First-principles data

- spinel cobalt rhodite: r²SCAN+U volumetric mass density 7.04 g/cm^3, ΔE vs. competing phases -44 meV atom⁻¹
- BaZnGeSe4 [Ama2]: r2SCAN meta-GGA volumetric mass density 4.78 g/cm^3, ΔE vs. competing phases -8 meV atom⁻¹, cohesive energy (E_coh) 3.62 eV per atom [experiment: density 4.897 g/cm³ (orthorhombic, from X-ray cell)]
- AgNiF6 [P-1]: r2SCAN meta-GGA volumetric mass density 4.81 g/cm^3, ΔE vs. competing phases -19 meV atom⁻¹, cohesive energy (E_coh) 3.18 eV per atom
- Sc4Ni3Ga [Im-3m]: r2SCAN meta-GGA volumetric mass density 5.39 g/cm^3, ΔE vs. competing phases 41 meV atom⁻¹, cohesive energy (E_coh) 4.59 eV per atom, density of states at the Fermi energy 0.60 per eV per atom
- trigonal Al4Fe3Mn2 [P-3m1, #164]: r2SCAN meta-GGA volumetric mass density 5.44 g/cm^3, ΔE vs. competing phases 50 meV atom⁻¹, cohesive energy (E_coh) 4.10 eV per atom, density of states at the Fermi energy 0.50 per eV per atom
- orthorhombic Li2Mn2O7Si2 [Ama2, #40]: r²SCAN+U+rVV10 volumetric mass density 3.47 g/cm^3, ΔE vs. competing phases 32 meV atom⁻¹
- rhombohedral Cl2Li5N [R-3m, #166]: optB86b-vdW volumetric mass density 1.84 g/cm^3, ΔE vs. competing phases 0 meV atom⁻¹
- tetragonal Nb3O10Sr4 [I4/mmm, #139]: r2SCAN meta-GGA volumetric mass density 5.61 g/cm^3, ΔE vs. competing phases 11 meV atom⁻¹, cohesive energy (E_coh) 6.30 eV per atom, density of states at the Fermi energy 0.24 per eV per atom
- rhombohedral sodium cyanate [R3m, #160]: r2SCAN meta-GGA volumetric mass density 1.95 g/cm^3, ΔE vs. competing phases 79 meV atom⁻¹, cohesive energy (E_coh) 5.12 eV per atom [experiment: density 1.937 g/cm³ (F5_1 type)]
- tetragonal InKTe2 [I4/mcm, #140]: r²SCAN+rVV10 volumetric mass density 5.01 g/cm^3, ΔE vs. competing phases -93 meV atom⁻¹, cohesive energy (E_coh) 3.03 eV per atom
- orthorhombic Hg2O5Te [Pna2_1, #33]: r2SCAN meta-GGA volumetric mass density 9.25 g/cm^3, ΔE vs. competing phases 10 meV atom⁻¹, cohesive energy (E_coh) 2.92 eV per atom
- tetragonal SnTeZr [I4/mmm, #139]: r²SCAN+rVV10 volumetric mass density 6.44 g/cm^3, ΔE vs. competing phases 135 meV atom⁻¹, cohesive energy (E_coh) 4.68 eV per atom, density of states at the Fermi energy 0.28 per eV per atom [experiment: SnTeZr (tetragonal, P4/nmm): density 7.826 g/cm³ (calculated from X-ray cell)]
- zinc telluride: r²SCAN+rVV10 volumetric mass density 5.70 g/cm^3, ΔE vs. competing phases -363 meV atom⁻¹, cohesive energy (E_coh) 2.63 eV per atom [experiment: density 5.72 g/cm³ (cubic, 298 K), cohesive energy 2.4 eV per atom]
- monoclinic N3Sc2Zr [C2/m, #12]: r2SCAN meta-GGA volumetric mass density 5.33 g/cm^3, ΔE vs. competing phases 1 meV atom⁻¹, cohesive energy (E_coh) 6.82 eV per atom, density of states at the Fermi energy 0.19 per eV per atom
- BaTl2Pb4 [C2/m]: r2SCAN meta-GGA volumetric mass density 9.70 g/cm^3, ΔE vs. competing phases 21 meV atom⁻¹, cohesive energy (E_coh) 2.77 eV per atom, density of states at the Fermi energy 0.43 per eV per atom
- trigonal INdPt [P-3m1, #164]: r²SCAN+rVV10 volumetric mass density 8.25 g/cm^3, ΔE vs. competing phases 26 meV atom⁻¹
- BaY2ZnO5 [Pnma]: r2SCAN meta-GGA volumetric mass density 6.14 g/cm^3, ΔE vs. competing phases 1 meV atom⁻¹, cohesive energy (E_coh) 6.05 eV per atom
- triclinic Al11Mn4: r2SCAN meta-GGA volumetric mass density 4.02 g/cm^3, ΔE vs. competing phases 9 meV atom⁻¹, cohesive energy (E_coh) 3.72 eV per atom, density of states at the Fermi energy 0.30 per eV per atom
- tetragonal Cd2GaLiS4 [I-42m, #121]: r2SCAN meta-GGA volumetric mass density 3.93 g/cm^3, ΔE vs. competing phases 6 meV atom⁻¹, cohesive energy (E_coh) 3.29 eV per atom
- cubic perovskite CaSnO3 [Pm-3m]: r2SCAN meta-GGA volumetric mass density 5.30 g/cm^3, ΔE vs. competing phases 173 meV atom⁻¹, cohesive energy (E_coh) 5.10 eV per atom [experiment: CaSnO3 (perovskite type, Pnma): density 5.572 g/cm³ (X-ray cell volume)]
- Hg4In2O7 [P63/mmc]: r2SCAN meta-GGA volumetric mass density 9.16 g/cm^3, ΔE vs. competing phases 166 meV atom⁻¹, cohesive energy (E_coh) 2.84 eV per atom, density of states at the Fermi energy 0.09 per eV per atom
- orthorhombic Co3Ga3V2 [Immm, #71]: DFT-LDA volumetric mass density 8.86 g/cm^3, ΔE vs. competing phases 9 meV atom⁻¹, density of states at the Fermi energy 0.47 per eV per atom
- triclinic Ca4N4Re [P-1, #2]: r2SCAN meta-GGA volumetric mass density 4.85 g/cm^3, ΔE vs. competing phases 76 meV atom⁻¹, cohesive energy (E_coh) 4.82 eV per atom
- hexagonal B4TaTm [P6/mmm, #191]: r2SCAN meta-GGA volumetric mass density 10.82 g/cm^3, ΔE vs. competing phases -85 meV atom⁻¹, density of states at the Fermi energy 0.15 per eV per atom